Compound, System, Theory, Remark, Result
clean TiN(100), "surface Ti atom (bonded to 5 N, and to O of the adsorbate; 0.1 Å below the adsorbate-free surface's top heavy atom) beside intact adsorbed H2O, adsorbate coverage of 0.86 per nm²", PBEsol ΔSCF on r²SCAN+rVV10 geometries, "its lab check passed, but had no case like this", Ti 2p3/2 relative binding energy (substrate line set to zero) 0.11 eV
clean C54 TiSi2(001) surface, "surface Ti atom (bonded to 8 Si, and to O of the adsorbate; level with the adsorbate-free surface's top heavy atom; one of 2 alike) beside intact adsorbed hexafluoroacetylacetone (enol), adsorbate coverage of 0.64 per nm²", r²SCAN ΔSCF on r²SCAN+rVV10 geometries, "its lab check passed, but had no case like this; the thin slab distorts; the surface is metastable, as it has a lower form", "Ti 2p3/2 relative binding energy (substrate line set to zero) 0.64 eV; Ti 2p3/2 XPS shift due to initial-state effects, measured from the substrate's own peak 0.97 eV; final-state (screening) contribution to the Ti 2p3/2 binding energy shift from the substrate line -0.33 eV"